{"compound": "fluorite-type TiH₂", "method": "DFT (PBEsol)", "lattice parameter a [Å]": 4.376, "volumetric mass density [g/cm3]": 3.954, "⟨dNN⟩ [Å]": 1.895, "experimental value": "a = 4.454 Å (high-temperature form, above 37 C), density 3.752 g/cm³ (fcc)"}
{"compound": "Ga₂CaP₂", "space_group": "P6₃/mmc", "method": "revPBE", "average volume per atom [A^3/atom]": 22.2}